Simulation summary

compound & space group & case & functional & remark & result \\
\hline
monoclinic ZrO2 & P21/c & Ca on Zr's site next to N on O's site, charge +2, spin 1/2, on the O site with 3 Zr at a mean 2.09 Å, about C1 symmetry, nucleus: Zr with 7 O at 2.04 to 2.32 Å, 3.12 Å from the atom with the most spin & PBEsol on HSE06 geometries & the isotropic part is numerically unsure by about 3 MHz; the isotropic part lacks core polarization & isotropic ⁹¹Zr hyperfine coupling a -18.2 MHz \\
bare diamond(100), with symmetric dimers (2×1) & - & C atom (in C2H5S; bonded to 3 H and C) of reacted EtSH (split into C2H5S (on C) and H (on C)), coverage 0.99 per nm² & PBEsol ΔSCF on r2SCAN+rVV10 geometries & its lab check passed, but had no case like this; other products may be lower & core-level C 1s binding energy (from the vacuum level of the adsorbate-free surface, calibrated to one measured line) 290.34 eV; core-level C 1s binding-energy shift (relative to the substrate's own line) -0.72 eV \\
single Re adatom on a free-standing pristine 1T-SnS2 monolayer & - & - & r2SCAN+rVV10 & this method missed its lab check; a lower state that displaces an atom of the sheet isn't counted & binding energy (at its deepest site, against the free atom, positive if bound) 5.21 eV; energy relative to bulk Re (at its deepest site) 2.75 eV \\
HfO2:Gd (Pca2₁, 6.25% cation-site substitution, 1.56% of O sites vacant for charge balance) & - & clamped to the polar phase's (111) plane at +1% biaxial strain, in its own lowest orientation, one quasi-random Hf30Gd2O63 cell & r2SCAN+rVV10 & not checked against measurements & shortest edge of the pseudocubic cell 5.059 Å; middle edge of the pseudocubic cell 5.096 Å; longest edge of the pseudocubic cell 5.269 Å \\
lithium interstitial in amorphous Ta50N32O18 & - & relaxed from the largest voids, mean over sites & DFT (r2SCAN) & a learned potential made the glass & Bader charge of Li (at rest) 0.89 e; Bader volume of Li (at rest) 3.1 Å³; magnetic moment of Li (at rest) 0 μB; distance from Li to its nearest atom (at rest) 1.88 Å \\
a-In-Ga-O (cation ratio In:Ga = 2:1) & - & O atom (bonded to 2 In and 1 Ga; to 2 In and 2 Ga without the defect; 2.13 Å from the defect) at an O vacancy holding one H (charge +1; as H on metal; the missing O was bonded to 3 In and 1 Ga; nearest metals In at 2.2 Å, In at 2.2 Å, In at 2.2 Å, Ga at 2.3 Å and Ga at 4.0 Å) & DFT (r2SCAN) & such values missed their lab check; a learned potential made the glass & quadrupole coupling C_Q of ¹⁷O 5.43 MHz; field-gradient asymmetry η 0.50 \\
a-Ga-Zn-O (cation ratio Ga:Zn = 2:1) & - & O atom (of a hydroxyl; neighbours Zn at 1.91 Å (which has 4 O), Zn at 1.95 Å (4 O), Zn at 2.07 Å (4 O); H at 1.017 Å; 1.02 Å from the defect) at interstitial H (charge +1; as a hydroxyl; nearest metals Zn at 2.2 Å, Zn at 2.4 Å, Zn at 2.5 Å, Ga at 2.7 Å and Zn at 2.9 Å), 1 eV broadening, energy scale calibrated to ZnO's measured peak & r2SCAN with a full core hole & not checked against measurements; a learned potential made the glass & peak cross-section of the O K-edge absorption (1st of 3 peaks) 1.43 Mb; peak cross-section of the O K-edge absorption (2nd of 3 peaks) 0.48 Mb; peak cross-section of the O K-edge absorption (3rd of 3 peaks) 0.45 Mb \\
gaseous SeCl(OtBu)⁻ & - & doublet, anion of: (tert-butoxo)chloroselenium & ωB97X-D3(BJ) & - & Se-Cl distance 2.636 Å; Se-O distance 1.871 Å; Cl-Se-O angle 161 degrees \\
a-In-Ga-O (cation ratio In:Ga = 1:2) & - & Ga atom (bonded to 5 O; 2.48 Å from the defect) at interstitial H (charge +1; as a hydroxyl; nearest metals Ga at 2.5 Å, In at 2.9 Å, In at 2.9 Å, Ga at 3.0 Å and Ga at 3.2 Å) & LAK on r2SCAN geometries & such values missed their lab check; a learned potential made the glass; the structure isn't a minimum in HSE06 & quadrupole coupling C_Q of ⁷¹Ga -17.2 MHz \\
OCCH2CC(O)O* → CCH2CC(O)O* + O* on Ir(100) & - & - & harmonic transition-state theory on rev-vdW-DF2 & this method missed its lab check on barriers & log10 of the forward rate constant in s⁻¹ (200 °C) 1.8; log10 of the forward rate constant in s⁻¹ (300 °C) 3.6; log10 of the forward rate constant in s⁻¹ (400 °C) 4.8; log10 of the backward rate constant in s⁻¹ (300 °C, per site at unit coverages) 3.4 \\
uncovered (10-10) surface of hexagonal wurtzite-type ZnO & - & ordered monolayer of the thiol C12H23F3S (R-SH → RS* + H*, R = 12,12,12-trifluorododecyl, H* on a surface anion), 2.98 molecules per nm², 1 per cell & optB88-vdW on rev-vdW-DF2 geometries & not checked against measurements & reaction energy per molecule (from the uncoated surface and the gas, negative if favourable) -3.33 eV \\
a-Ga-Zn-O (cation ratio Ga:Zn = 1:5) & - & Zn atom (bonded to 4 O at 1.96 to 2.02 Å), defect-free, quenched sample 4 & r2SCAN with semicore states & such values missed their lab check; a learned potential made the glass; the sign means little, as η is near 1 & quadrupole coupling C_Q of ⁶⁷Zn 5.9 MHz \\
Ta48N12O40 with an amorphous structure & - & melt-quenched, atoms at rest & LDA + Kubo-Greenwood on PBEsol geometries & the same calculation in r2SCAN missed its lab check on glasses; the true value may be far higher, owing to localization; not fully relaxed; a learned potential made the glass & residual resistivity 534 μΩ cm \\
reaction Ru(EtCp)(dmpd)* → Ru(CH3C(CH)CHC(CH2)CH3)(EtCp)* + H* on Ru(0001) precovered with 7.5 CO per nm² & - & 1.59 nm² cell, dmpd: 2,4-dimethylpentadienyl & harmonic transition-state theory on optB88-vdW//rev-vdW-DF2 & the same calculation in rev-vdW-DF2 missed its lab check on clean surfaces' barriers; may be too fast, as any rise to the separated fragments isn't counted & log10 of the forward rate constant in s⁻¹ (200 °C) 8.3; log10 of the forward rate constant in s⁻¹ (300 °C) 9.1; log10 of the forward rate constant in s⁻¹ (400 °C) 9.8 \\
4H-SiC (P63mc) with Zn on 6.25% of the Si sites (3.0×10²¹ cm⁻³) & - & periodic array of neutral dopants, site beside 4 C (hexagonal), at the undoped r2SCAN lattice, site symmetry 3m, no spin-orbit coupling & HSE06 on r2SCAN geometries & not checked against measurements; another form is close in energy, and other methods may prefer it; its carriers are neither clearly free nor bound; the valence band edge is ill-defined & theoretical mean energy of the lowest minority-spin impurity band in the gap (above the valence band edge) 0.15 eV; theoretical bottom of the lowest minority-spin impurity band in the gap (above the valence band edge) -0.15 eV; theoretical top of the lowest minority-spin impurity band in the gap (above the valence band edge) 1.13 eV; filling of the lowest minority-spin impurity band in the gap 82 %; share on Zn of the lowest minority-spin impurity band in the gap 17 %; share on Zn's neighbors of the lowest minority-spin impurity band in the gap 45 % \\
GeTe & R3m & polar rhombohedral structure, in biaxial tension in (0001), equal strains in the plane, free along its normal & DFT-PBEsol & - & mean in-plane true stress (at 0.8% biaxial strain) 0.80 GPa; mean in-plane true stress (at 2% biaxial strain) 1.89 GPa \\
N2H4 adsorbed on fluorinated rutile TiO2(110) with 5.2 terminal and 5.2 bridging F per nm² & - & coverage 0.87 per nm², intact & r2SCAN+rVV10 & the surface is metastable, as it has a lower form & shortest bond from adsorbate N to surface Ti 2.22 Å; shortest hydrogen bond (N-H···F, from the adsorbate's H to the acceptor) 2.03 Å; largest change in N-N bond length on adsorption -0.011 Å; largest change in N-H bond length on adsorption 0.009 Å \\
elementary step CH3CH(CH3)CH3* + * → CH3CH(CH2)CH3* + H* on NiAl(100) with Al termination & - & - & optB88-vdW//rev-vdW-DF2 & not checked against measurements & reaction energy (each species adsorbed separately) -0.61 eV \\
reaction Mo((CH3)3CN)2Cl2* → Mo(CH3C(CH2)(CH3)N)((CH3)3CN)Cl2* + H* on Mo(110) precovered with 5.7 CH3 per nm² & - & 1.75 nm² cell & rev-vdW-DF2 & this method missed its lab check on clean surfaces' barriers & energy of the transition state relative to the gas-phase reactant -1.58 eV; energy of the transition state less that on the clean surface, both relative to the gas 3.25 eV \\
OH-terminated α-cristobalite SiO2(101) bearing 4.9 single Si–OH groups per square nanometer & - & C atom (in C10H26MoN3O; bonded to 3 H and N; one of 2 alike) of the adsorbed product of the step O-Mo(NtBu)2(NMe2)* + H2O → O-Mo(NtBu)(NHtBu)(NMe2)(OH)* (earlier: Mo(NtBu)2(NMe2)2 binds at O-H and loses NMe2 as HNMe2), coverage 0.61 per nm² & r2SCAN+rVV10 & the product may have lower forms & shortest bond length C-H 1.08 Å; longest bond length C-H 1.10 Å; bond length C-N 1.46 Å; height above the adsorbate-free surface's top heavy atom 2.0 Å \\
exchange reaction HfCl4(g) + SiF4(g) → HfCl3F(g) + SiClF3(g) & - & - & transition-state theory with Eckart tunneling on r2SCAN-D4//ωB97X-D3(BJ) & not checked against measurements; part of the path wasn't followed, so the barrier may be higher & log10 of the rate constant in cm³ molecule⁻¹ s⁻¹ (100 °C, high-pressure limit) -22.9; log10 of the rate constant in cm³ molecule⁻¹ s⁻¹ (200 °C, high-pressure limit) -21.0; log10 of the rate constant in cm³ molecule⁻¹ s⁻¹ (300 °C, high-pressure limit) -19.7; log10 of the rate constant in cm³ molecule⁻¹ s⁻¹ (400 °C, high-pressure limit) -18.8 \\
β-gallium(III) oxide & - & Ti_Ga–Si_Ga, charge +1, spin 1/2, on the Ga site with 4 O at a mean 1.84 Å and the Ga site with 6 O at a mean 2.00 Å, about Cs symmetry, nucleus: O with 1 Si at 1.65 Å and 1 Ti at 2.08 Å, 2.08 Å from the atom with the most spin & hybrid DFT (HSE06) & - & principal ¹⁷O hyperfine value (smallest in size) 1.57 MHz; principal ¹⁷O hyperfine value (middle in size) 2.48 MHz; principal ¹⁷O hyperfine value (largest in size) 2.68 MHz; core-polarization part of the isotropic ¹⁷O hyperfine coupling -0.80 MHz \\
tantalum disilicide & P6_222, No. 180 & nitrogen trapped by the silicon vacancy, N next to 1 Si and 2 Ta & RPBE on rescaled r2SCAN geometries & not checked against measurements & binding energy of interstitial N to the vacancy (positive if they attract, without zero-point energy) 1.18 eV; binding energy of interstitial N to the vacancy (positive if they attract, with zero-point energy from r2SCAN) 1.20 eV \\
amorphous 5:1:6 indium-gallium-zinc oxide & - & Zn atom (bonded to 4 O; 3.89 Å from the defect) at an O vacancy holding one H (charge -1; as H on metal; the missing O was bonded to 2 In and 1 Ga; nearest metals Ga at 1.6 Å, In at 1.7 Å, In at 2.4 Å, Zn at 3.3 Å and Zn at 3.7 Å) & DFT (r2SCAN) & not checked against measurements; a learned potential made the glass; it may ionize in a larger cell; metals trap two of the electrons, and in HSE06 such forms are almost never as stable as charge +1; without the cell's charged background, about 0.2 eV higher per unit of positive charge; with the core hole its sign may differ & initial-state Zn 1s binding-energy shift (relative to its element's mean in the defect-free film) -0.14 eV; initial-state Zn 1s binding-energy shift (relative to the same atom without the defect) -0.10 eV \\
ZnO (wurtzite), Na content 16.7% and In content 16.7% of cation sites & - & stress-free, one quasi-random Zn32Na8In8O48 cell & r2SCAN+rVV10 & - & effective coordination number of O 3.7; mean bond length of O 2.007 Å \\
clean AlSb(110) & - & reaction AsH2C(CH3)3(g) → AsHC(CH3)3* + H* (dissociative adsorption; AsHC(CH3)3 goes to the Al atom and H to the Sb atom) at two bonded surface atoms (bare Al and bare Sb), 1.61 nm² cell & rev-vdW-DF2//r2SCAN+rVV10 & not checked against measurements & adsorption energy before reaction (negative if bound) -0.97 eV; reaction energy (from the separated reactants to the product) -0.48 eV \\
gas-phase protolysis ScCp2Cl + HI → ScCp2I + HCl & - & - & ωB97X-D3(BJ) & - & reaction entropy at 298 K and 1 bar -7.5 J/(mol K); zero-point contribution to the reaction enthalpy 2.8 kJ/mol \\
the gas-phase ligand exchange Pt(CH3)2(cod) + TiCl4 → Pt(CH3)(cod)Cl + Ti(CH3)Cl3 & - & cod: 1,5-cyclooctadiene & PBE0-D3(BJ)//ωB97X-D3(BJ) & not checked against measurements & reaction enthalpy at 298 K 33.0 kJ/mol \\
gas-phase dissociative electron attachment e⁻ + TeH(NHtBu) → TeH⁻ + NHtBu & - & - & r2SCAN-D4//ωB97X-D3(BJ) & not checked against measurements & thermochemical threshold energy at 0 K -0.24 eV \\
dysprosia & Ia-3, No. 206 & Zn_Dy, on the 8a site with 6 O neighbours at a mean 2.28 Å, with the pure elements as reservoirs & hybrid DFT (HSE06) & a lower state may be missing; the guest's 4f shell is frozen; not checked against measurements & formation energy with Fermi level in mid gap 6.53 eV; most stable charge with Fermi level in mid gap -1 e; formation energy with Fermi level at valence band top (charge -1) 9.26 eV \\
amorphous Si3N4 slab bearing 4.3 NH2 and 4.3 NH per square nanometer of surface & - & etch step (*N)SiF3 + HCl(g) → *NH + SiClF3(g) (HCl breaking the last Si-N back bond; once the site has reacted with 2 HF), at the Si that starts bonded to F at 1.58, F at 1.58, F at 1.58 and N at 1.67 Å, whose 1.67 Å bond breaks, 1.16 nm² cell & transition-state theory on RPBE//r2SCAN+rVV10 & r2SCAN+rVV10 missed its lab check on barriers; a higher saddle may lie on the way; a proton is already shared or passed in the adsorbed state; its edge-sharing tetrahedra may be unusually reactive; one patch of a glass that a learned potential made; one site of one small amorphous model; the surface is metastable, as it has a lower form; this method's largest rise lies between other states & log10 of the rate constant of crossing the barrier in s⁻¹ (from the adsorbed state, 25 °C) -9.4; log10 of the rate constant of crossing the barrier in s⁻¹ (from the adsorbed state, 250 °C) -0.1; log10 of the rate constant of crossing the barrier in s⁻¹ (from the adsorbed state, 600 °C) 4.9 \\
GaAs(100) (2×2) with As-dimer termination, one H on each dimer & - & etch step *Ga + *AsH + HF(g) + NH3(g) → *Ga-F + *AsH-H + NH3(g) (HF splitting its H-F bond over Ga and AsH, with NH3 as the proton's relay), 1.28 nm² cell & ωB97M-V//r2SCAN+rVV10 & not checked against measurements; a higher saddle may lie on the way; a lower path may exist; the saddle covers only a later part of the step & activation barrier (from the adsorbed state) 1.11 eV; transition-state energy (relative to the separated reactants) 0.07 eV \\